Simulation summary

Shear displacement of 1/6[11-2] across the (111) slip plane in Ru (Fm-3m) (ε_zz = +3% (z ∥ plane normal), enthalpy at the corresponding fixed σ_zz) was studied in LDA on r²SCAN geometries (remark: not checked against measurements), where its unstable SFE with out-of-plane relaxation only equals 535 mJ/m² and its generalized stacking fault energy (GSFE) at the end of the slip path, relaxed only normal to the fault plane equals -427 mJ/m².
Shear displacement of 1/3[2-1-10] across the (0001) slip plane in Re (P6_3/mmc) was studied in RPBE on r²SCAN geometries (remark: not checked against measurements), where its γ_usf, relaxed parallel as well as perpendicular to the slip plane equals 653 mJ/m².
Within LDA on r²SCAN geometries, shear displacement of 1/3[2-1-10] across the (0001) slip plane in SiC (P6_3mc) (4H shuffle set, compressed 3% along the plane normal, with the work term of the constant normal stress included) (remark: not checked against measurements) is found to have a γ_usf, relaxed parallel as well as perpendicular to the slip plane of 3793 mJ/m².
Within LDA on r²SCAN geometries, shear displacement of 1/2[1-10] across the (111) slip plane in GaAs (F-43m) (shuffle-type slip, interplanar direction compressed by 3%, energy counted with the work against the fixed normal stress) (remark: not checked against measurements) is found to have an unstable SFE with out-of-plane relaxation only of 1208 mJ/m².
Within PBEsol on r²SCAN geometries, slip by 1/2[1-10] on (111) in Si (Fd-3m) (in the shuffle set, with 10×10²⁰ free holes per cm³) (remark: not checked against measurements) is found to have an unstable SFE with out-of-plane relaxation only of 1403 mJ/m².
Shear displacement of 1/6[11-2] across the (111) slip plane in Pd (Fm-3m) was studied in PBEsol on r²SCAN geometries (remark: not checked against measurements), where its unstable SFE with out-of-plane relaxation only equals 254 mJ/m² and its generalized stacking fault energy (GSFE) at the end of the slip path, relaxed only normal to the fault plane equals 165 mJ/m².
Slip by 1/2[1-10] on (111) in ZnS (F-43m) (in the shuffle set, under 3% tensile strain along the plane's normal, counting the work against that constant stress) was studied in HSE06 on r²SCAN geometries (remark: not checked against measurements), where its γ_usf, relaxed parallel as well as perpendicular to the slip plane equals 866 mJ/m².
Within r²SCAN, slip by 1/3[-12-10] on (10-10) in Ti (P63/mmc) (under 3% compressive strain along the plane's normal, counting the work against that constant stress) (remark: not checked against measurements; this method probably overstates the magnetism) is found to have an unstable SFE with out-of-plane relaxation only of 385 mJ/m², a fraction of the full slip at which the generalized stacking fault energy peaks, relaxed only along the normal of 0.4 and an ideal shear strength (atoms relaxed only normal to the slip plane) of 5.53 GPa.
Slip by [001] on (110) in IrAl (Pm-3m) was studied in RPBE on r²SCAN geometries (remark: not checked against measurements), where its unstable SFE with out-of-plane relaxation only equals 1620 mJ/m².
Shear displacement of 1/3[-12-10] across the (10-10) slip plane in InN (P6_3mc) (slip between atomic layers separated by 2.05 Å) was studied in r²SCAN (remark: not checked against measurements), where its unstable SFE with out-of-plane relaxation only equals 1496 mJ/m², its fraction of the full slip at which the generalized stacking fault energy peaks, relaxed only along the normal equals 0.5 and its ideal shear strength (atoms relaxed only normal to the slip plane) equals 13.88 GPa.